Calculated properties

Compound; Symmetry; Functional; Remark; net magnetic moment μ [μB per atom]
ZrAg2; I4/mmm; r2SCAN; -; 0.00
cubic K2SiF6; Fm-3m; r2SCAN+rVV10; -; 0.00
ScTiO₃; R3̄, rhombohedral; r2SCAN+U; -; 0.00
CoTeO₄; P2₁/c, monoclinic; r2SCAN; -; 0.00
Ba₆Zn₇F₂₆; C2/m, monoclinic; r2SCAN+rVV10; -; 0.00
Mg₂GaSbN₄; Pc, monoclinic; r2SCAN+rVV10; -; 0.00
Nb2Al3; I4/mmm; r2SCAN; the magnetic order is undecided; 0.07
SrPdBi₂; Immm, orthorhombic; r2SCAN+rVV10; -; 0.00